strontium titanium palladium arsenide Sr₂TiPd₃As₄ (#115), neutral palladium on the titanium site, 40 atoms per supercell, pure elements as reference by DFT (PBEsol) → defect formation energy 0.6 eV
In₃N₂P (#9), neutral interstitial phosphorus, 36 atoms per supercell, pure elements as reference by r2SCAN+D3(BJ) → defect formation energy 2.9 eV
Hg₃CdSe₃Te (#160), neutral selenium-site vacancy, 32 atoms per supercell, pure elements as reference by SevenNet-l3i5 (machine-learned potential) → defect formation energy 1.3 eV
Nb₂TaSiC₄ (#156), neutral interstitial carbon, 32 atoms per supercell, pure elements as reference by DFT (PBEsol) → defect formation energy 1.5 eV
TaTi₃Ge₂Si₆ (#21), neutral silicon on the germanium site, 24 atoms per supercell, pure elements as reference by optB88-vdW (remark: doubtful: it includes the strain energy of another functional's geometry) → defect formation energy -0.3 eV
RbKCd2As2 (P-3m1), neutral K-on-Rb antisite, 24-atom cell, from the pure elements by PET-OMAD-S (machine-learned potential) → defect formation energy 0.0 eV
barium calcium rhodium germanide BaCaRh₂Ge₂ (#99), neutral rhodium on the germanium site (site 1 of 2), 24 atoms per supercell, pure elements as reference by DFT (PBEsol) → defect formation energy 1.9 eV
Zr5Sn3S (P63/mcm), neutral Sn interstitial, 36-atom cell, from the pure elements by r2SCAN+D3(BJ) (remark: doubtful: it includes the strain energy of another functional's geometry) → defect formation energy 5.3 eV
ordered BeSe₀.₅Te₀.₅ (#115), neutral selenium-site vacancy, 32 atoms per supercell, pure elements as reference by MACE-MPA-0 (machine-learned potential) → defect formation energy 4.1 eV
ordered Hf₀.₅Ti₀.₅Al (#123), neutral aluminum on the titanium site, 32 atoms per supercell, pure elements as reference by DFT (r2SCAN) → defect formation energy 0.0 eV
MgHg4STe4 (Imm2), neutral S-on-Te antisite (site 1 of 4), 50-atom cell, from the pure elements by hybrid DFT (HSE06) (remark: doubtful: it includes the strain energy of another functional's geometry) → defect formation energy 0.2 eV
Si6C5Ge (C222), neutral Si vacancy (3-fold site), 48-atom cell, from the pure elements by DFT (r2SCAN) → defect formation energy 1.4 eV
Al₂Ga₃As₃Sb₂ (#44), neutral arsenic-site vacancy (next to 4 Al), 30 atoms per supercell, pure elements as reference by r2SCAN+D3(BJ) (remark: doubtful: it includes the strain energy of another functional's geometry) → defect formation energy 4.4 eV
TiSi₄C₅ (#8), neutral carbon on the silicon site (site 4 of 4), 30 atoms per supercell, pure elements as reference by DFT-LDA (remark: doubtful: it includes the strain energy of another functional's geometry) → defect formation energy 4.1 eV
monoclinic CdCs₂I₄ (#11), neutral iodine-site vacancy (4-fold site), 28 atoms per supercell, pure elements as reference by DFT (r2SCAN) → defect formation energy 2.8 eV
intermetallic TiV₂ (#227), neutral titanium-site vacancy, 24-atom cell, Ti-rich growth conditions by optB88-vdW (remark: doubtful: it includes the strain energy of another functional's geometry) → defect formation energy 3.1 eV